Computed values

Crystal	Symmetry	Case	Method	Remark	Principal ²⁷Al hyperfine value (smallest in size) [MHz]	Principal ²⁷Al hyperfine value (middle in size) [MHz]	Principal ²⁷Al hyperfine value (largest in size) [MHz]
wurtzite AlN	P63mc	vacancy of Al next to interstitial H, charge +1, spin 3/2, about Cs symmetry, nucleus: Al with 4 N at 1.87 to 1.90 Å, 1.9 Å from the atom with the most spin, mean of 2 alike	HSE06	a state with opposed spins is lower; the ground state is unsure; the isotropic part lacks core polarization	-7.70	-8.91	-9.15
θ-Al<sub>2</sub>O<sub>3</sub>	C2/m, No. 12	vacancy–vacancy defect pair (Vac<sub>Al</sub>–Vac<sub>O</sub>), charge +2, spin 3/2, on the Al site with 4 O at a mean 1.77 Å and the O site with 3 Al at a mean 1.83 Å, about Cs symmetry, nucleus: Al with 6 O at 1.85 to 2.02 Å, 1.91 Å from the atom with the most spin, mean of 2 alike	HSE06	the ground state is unsure; the isotropic part lacks core polarization	-7.07	-8.20	-8.42